DFT results

DFT (PBEsol) predicts that CaSnS2 (space group P4/mmm) (remark: without LO-TO splitting) has an ω_max(Γ) of 229 1/cm.
PET-OMat-S (machine-learned potential) predicts that ZrTi₂S (space group Cmcm) (remark: without LO-TO splitting) has an ω_max(Γ) of 349 1/cm.
PET-OMAD-S (machine-learned potential) gives InNbPt₂ (space group P4/mmm) (remark: without LO-TO splitting) an ω_max(Γ) of 199 1/cm.
DFT (PBEsol) gives ScAgS₂ (space group P3m1) (remark: without LO-TO splitting) an ω_max(Γ) of 355 1/cm.
SevenNet-0 (machine-learned potential) gives BaNi₃Si (space group P4/nmm) (remark: without LO-TO splitting) an ω_max(Γ) of 366 1/cm.
EAM (force field) predicts that Co₂Ni₂Cu₃ (space group Imm2) (remark: without LO-TO splitting) has an ω_max(Γ) of 297 1/cm.
r2SCAN+D3(BJ) predicts that C₃H₆Cl₆Si₃ (space group P-1) (under 1 GPa pressure) (remark: without LO-TO splitting) has an ω_max(Γ) of 3119 1/cm.
SevenNet-l3i5 (machine-learned potential) predicts that Rh2Ni7 (space group Fmmm) (remark: without LO-TO splitting) has an ω_max(Γ) of 275 1/cm.